First-principles data

Task: estimate the ωB97M-V//ωB97X-D3(BJ) result for gaseous HfCp2F (name: bis(cyclopentadienyl)fluorohafnium).
Answer: Hf 5d share of the orbital emptied by vertical ionization 68 %, Hf 6s share of the orbital emptied by vertical ionization 16 %, C 2p share of the orbital emptied by vertical ionization 11 %, share of the orbital emptied by vertical ionization that lies outside the free atoms' occupied shells 4 % and root-mean-square radius of the orbital emptied by vertical ionization 1.8 Å

Task: estimate the ωB97M-V//ωB97X-D3(BJ) result for gaseous HfCpH (name: (cyclopentadienyl)hydridohafnium) (remark: a ground state's spin is unsure; spin-contaminated; a structure keeps a stray imaginary mode).
Answer: Hf 5d share of the orbital emptied by vertical ionization 57 %, Hf 6s share of the orbital emptied by vertical ionization 37 %, share of the orbital emptied by vertical ionization that lies outside the free atoms' occupied shells 4 % and root-mean-square radius of the orbital emptied by vertical ionization 1.7 Å